With transition-state theory on r2SCAN+rVV10, we obtain for the reaction OH* + toluidine → C7H8N* + H2O (toluidine = p-toluidine) on amorphous HfO2 film surface with an areal OH density of 6.7/nm² (1.19 nm² supercell, gas pressure 10 Pa) (remark: not checked against measurements; one patch of a glass that a learned potential made) a 250 °C desorption rate constant of the gaseous product, as log10(k/s⁻¹) of 8.2.